First-principles data

rVV10 predicts that TiSn3S6Te2 (space group P3m1, no. 156) (remark: without LO-TO splitting) has a highest-frequency Γ mode without LO–TO splitting of 322 1/cm. DFT (PBEsol) predicts that BaAgSb (space group P-6m2, no. 187) (remark: without LO-TO splitting) has a highest-frequency Γ mode without LO–TO splitting of 158 1/cm.